one-shot HSE06 on r2SCAN+rVV10 orbitals and geometries gives an unsupported 8-cation-layer (110) slab cleaved from ferroelectric o-ZrO₂ (Pca21) (polar axis c, with 3 H2O taken up on each face per 37 Å² cell) (remark: not checked against measurements) a total energy referenced to the bulk monoclinic (P21/c) crystal and isolated H₂O molecules at T = 0 K of -14.7 meV per cation and an E_rel of the parent crystal (reference: bulk monoclinic P21/c) of 62.4 meV per cation.
one-shot HSE06 on r2SCAN+rVV10 orbitals and geometries gives a vacuum-separated HfO₂ (110) slab containing 4 cation planes and constructed from the nonpolar orthorhombic structure (space group Pbcn) (indexed on a 4.9 × 5.7 × 5.2 Å cell, with 2 H2O taken up on each face per 39 Å² cell) (remark: not checked against measurements) a total energy referenced to the bulk monoclinic (P21/c) crystal and isolated H₂O molecules at T = 0 K of 62.6 meV per cation and an E_rel of the parent crystal (reference: bulk monoclinic P21/c) of 65.4 meV per cation.
one-shot HSE06 on r2SCAN+rVV10 orbitals and geometries predicts that a free-standing (010) film of 4 cation layers cut from polar orthorhombic (Pca21) Hf0.5Zr0.5O2 (polar axis c, Hf and Zr in alternate planes, with 2 H2O taken up on each face per 27 Å² cell) (remark: not checked against measurements) has a total energy referenced to the bulk monoclinic (P21/c) crystal and isolated H₂O molecules at T = 0 K of 55.1 meV per cation and an E_rel of the parent crystal (reference: bulk monoclinic P21/c) of 66.1 meV per cation.